{"formula": "FeF3(01-12) slab at its fivefold-coordinated site", "case": "reaction Fe* + 3 F* + 3 Sn(acac)2(g) → Fe vacancy + Fe(acac)3(g) + 3 SnF(acac)(g) at a top Fe atom (originally bonded to 5 F), 1.33 nm² cell", "xc": "rev-vdW-DF2//r2SCAN+rVV10", "remark": "r2SCAN+rVV10 missed its lab check on which materials etch; another spin state is close in energy", "overall reaction energy, normalised to the number of atoms removed [eV]": 2.21}
{"formula": "LaF3(s)", "sg": "P-3c1", "case": "etch reaction LaF3(s) + 3 CF3COOH(g) → La(CF3COO)3(g) + 3 HF(g)", "xc": "RPBE//r2SCAN+rVV10", "remark": "only r2SCAN+rVV10 has a lab check's verdict", "overall reaction energy, normalised to the number of atoms removed [eV]": 2.51}
{"formula": "α-AlF3(01-12) carrying one AlF3 adspecies", "case": "reaction Al* + 3 F* + 2 N2H4(g) → AlF3(N2H4)2(g) at the added Al atom (originally bonded to 5 F), 1.92 nm² cell", "xc": "ωB97M-V//r2SCAN+rVV10", "remark": "not checked against measurements", "overall reaction energy, normalised to the number of atoms removed [eV]": 0.47}
{"formula": "NiF2(110) surface", "case": "reaction Ni* + 2 F* + 2 H2(g) → Ni vacancy + NiH2(g) + 2 HF(g) at a top Ni atom (originally bonded to 5 F), 1.20 nm² cell", "xc": "HSE06-D3(BJ)//r2SCAN+rVV10", "remark": "r2SCAN+rVV10 missed its lab check on which materials etch; another spin state is close in energy", "overall reaction energy, normalised to the number of atoms removed [eV]": 6.82}
{"formula": "SrF2(s)", "sg": "Fm-3m", "case": "etch reaction SrF2(s) + CO(g) → SrF2(CO)(g)", "xc": "HSE06-D3(BJ)//r2SCAN+rVV10", "remark": "only r2SCAN+rVV10 has a lab check's verdict", "overall reaction energy, normalised to the number of atoms removed [eV]": 4.29}
{"formula": "CaO(s)", "sg": "Fm-3m", "case": "etch reaction CaO(s) + 2 Hhfac(g) → Ca(hfac)2(g) + H2O(g)", "xc": "rev-vdW-DF2//r2SCAN+rVV10", "remark": "only r2SCAN+rVV10 has a lab check's verdict", "overall reaction energy, normalised to the number of atoms removed [eV]": -0.27}
{"formula": "CdF2(s)", "sg": "Fm-3m", "case": "etch reaction CdF2(s) + 2 CO(g) → CdF2(CO)2(g)", "xc": "RPBE//r2SCAN+rVV10", "remark": "only r2SCAN+rVV10 has a lab check's verdict", "overall reaction energy, normalised to the number of atoms removed [eV]": 1.39}
{"formula": "ZrF4(s)", "sg": "C2/c", "case": "etch reaction ZrF4(s) + 3 H2O(g) → ZrF(OH)3(g) + 3 HF(g)", "xc": "HSE06-D3(BJ)//r2SCAN+rVV10", "remark": "only r2SCAN+rVV10 has a lab check's verdict", "overall reaction energy, normalised to the number of atoms removed [eV]": 3.88}
{"formula": "fluorinated (110)-oriented rutile SnO2 with a surface fluorine concentration of 9.3 atoms nm⁻²", "case": "reaction Sn* + 4 F* + C2H6(g) → Sn vacancy + SnF3(C2H5)(g) + HF(g) at a top Sn atom (originally bonded to 5 O and 1 F), 1.29 nm² cell", "xc": "RPBE//r2SCAN+rVV10", "remark": "r2SCAN+rVV10 missed its lab check on which materials etch; sensitive to the slab's thickness", "overall reaction energy, normalised to the number of atoms removed [eV]": 2.95}
{"formula": "CuBr(110) surface", "case": "reaction Cu* + Br* + 2 PMe3(g) → Cu vacancy + CuBr(PMe3)2(g) at a top Cu atom (originally bonded to 3 Br), 1.78 nm² cell", "xc": "RPBE//r2SCAN+rVV10", "remark": "not checked against measurements; the whole slab distorted, so it may not be the real surface", "overall reaction energy, normalised to the number of atoms removed [eV]": -0.99}
{"formula": "bare MgO(100)", "case": "reaction Mg* + 2 HCl(g) + 2 CH3CN(g) → Mg vacancy holding 2 H + MgCl2(CH3CN)2(g) at a top Mg atom (originally bonded to 5 O), 1.41 nm² cell", "xc": "RPBE//r2SCAN+rVV10", "remark": "not checked against measurements", "overall reaction energy, normalised to the number of atoms removed [eV]": -0.65}
{"formula": "fluorinated (-111)-oriented slab of monoclinic ZrO2 with 18.0 × 10¹⁴ fluorine atoms per cm²", "case": "reaction Zr* + 4 F* + 3 NH3(g) → Zr vacancy + ZrF(NH2)3(g) + 3 HF(g) at a top Zr atom (originally bonded to 6 F; already out on the surface, 6.4 Å from its lattice site), in a rebuilt form of the surface, 1.33 nm² cell", "xc": "RPBE//r2SCAN+rVV10", "remark": "r2SCAN+rVV10 missed its lab check on which materials etch; the surface has many rebuilt forms, and lower ones may exist; the surface is metastable, as it has a lower form", "overall reaction energy, normalised to the number of atoms removed [eV]": 4.76}